Calculated properties

- DyCo2B2 (space group I4/mmm, no. 139), (001) surface plane, different cut, spin-unpolarized: r²SCAN specific surface energy 2.12 J m⁻²
- Mg2Al3Si5 (space group Pm, no. 6), (11-1) surface plane: r²SCAN specific surface energy 0.70 J m⁻²
- cinnabar HgTe (space group P3121), (10-12) surface: r²SCAN specific surface energy 0.16 J m⁻²
- Y2ZrB6 (space group P6/mmm, no. 191), (11-26) surface plane: r²SCAN specific surface energy 2.34 J m⁻²
- chalcopyrite CdGeP2 (space group I-42d), (103) surface: r²SCAN specific surface energy 0.78 J m⁻²
- Zn3AsI3 (space group Pmm2, no. 25), (010) surface plane: r2SCAN+rVV10 specific surface energy 0.31 J m⁻²
- HfTiO4 (space group Pbcn, no. 60), (111) surface plane: r²SCAN specific surface energy 1.22 J m⁻²
- Ni2Cr2Ge2O9 (space group P-3c1), (10-12) surface: r²SCAN specific surface energy 1.79 J m⁻²
- PbSn3O8 (space group P2/m), (20-1) surface: r2SCAN+rVV10 specific surface energy 1.42 J m⁻²
- Cs2AlBi2 (space group Pnma, no. 62), (210) surface plane: r2SCAN+rVV10 specific surface energy 0.24 J m⁻²
- HfTa8MoGa2 (space group Cccm, no. 66), (031) surface plane: r²SCAN specific surface energy 2.37 J m⁻²
- HfTaNi (space group P4/mbm, no. 127), (101) surface plane, ISPIN = 1: r²SCAN specific surface energy 2.41 J m⁻²